compound  symmetry  functional  remark  bulk over shear modulus  longitudinal sound speed [km/s]  transverse sound speed [km/s]  mean sound speed [km/s]  Debye temperature [K]  minimum lattice thermal conductivity [W/(m K)]
BiAlIrO6  P-31c  r2SCAN  -  1.91  5.44  3.02  3.36  436  1.2
AgMn2InSe4  I-42m  r²SCAN+rVV10  -  4.15  3.71  1.59  1.79  180  0.44
Cu2CrSe4  P-42m  r²SCAN+rVV10  -  1.87  3.10  1.73  1.93  204  0.46
Ba3CrNb2O9 (barium chromium niobium oxide)  P-3m1  r²SCAN+U  metallic, and in good metals electrons carry most of the heat  1.67  6.88  3.97  4.40  553  1.5